Computed values

When Nb4Co3Ir (I4/mmm) (-4.5% uniaxial strain along [110]) is calculated with PET-MAD-S 1.6 (machine-learned potential), the volume per atom is 14.4 Å3/atom.
When YAu2Al2 (I4/mmm) is calculated with DFT-PBEsol, the wavenumber of the lowest-lying optical phonon at the Brillouin zone centre (negative if imaginary) is 69.60 cm^-1, the phonon contribution to the basal-plane electrical resistivity at 300 K is 15.43 μΩ cm, the phonon-induced electrical resistivity in the c direction at 300 K is 21.42 μΩ cm, the electron-phonon coupling strength λ is 0.537 and the electron MFP at 300 K is 6.737 nm.
We ran DFT-PBEsol on Rh10ScZr (C2/m, No. 12) (-2.25% axial strain in the [100] direction) and found that its volume per atom is 14.3 Å3/atom.
When Mg3HgTe4 (P-43m) (at 2 GPa) is calculated with SCAN, the calculated Eg (direct) is 1.489 eV.
When Al2CuPt2 (P3m1, No. 156) is calculated with DFT-HSE06, the volume per atom is 15.7 Å3/atom.
We ran DFT-PBEsol on ordered MgSe0.5Te0.5 (I-42d, No. 122) and found that its static relative permittivity is 7.8.
We ran BEEF-vdW on Cl6GeSr (Fm-3m, No. 225) and found that its volume per atom is 36.1 Å3/atom.
When Hf2Ge (I4/mcm) (+1.5% shear strain between [001] and [110]) is calculated with DFT-HSE06, the DOS within ~0.2 eV of EF is 0.338 states/eV per atom, the E_strained − E_unstrained is 1.388 meV/atom and the τ is 1.607 GPa.
We ran DFT-r2SCAN on wurtzite-stannite Cu2MgSe4Si (+1.2% axial strain in the [010] direction) and found that its distance from Mg to its farthest first-shell neighbor is 2.606 Å and its avg. transverse strain εT is -0.366 %.
When In5Ni (P4/mmm, No. 123) is calculated with PET-OMat-S (machine-learned potential), the volume per atom is 23.6 Å3/atom.
We ran PBEsol+DMFT on vanadium aluminum carbide MAX phase (P6_3/mmc, No. 194) (+4.5% uniaxial deformation along [1-100], cell otherwise fixed) and found that its largest paramagnetic-state d-shell local moment at long times is 0.155 Bohr magnetons, its max. instantaneous d moment is 1.803 Bohr magnetons and its ratio of the quasiparticle effective mass to the band mass is 1.227.
We ran Tersoff (force field) on CSi3 (C2/m, No. 12) ((001) plane strained biaxially by +1.5%, remaining dimensions unchanged) and found that its E_strained − E_unstrained is 6.035 meV/atom and its mean biaxial stress (tension positive) is 4.310 GPa.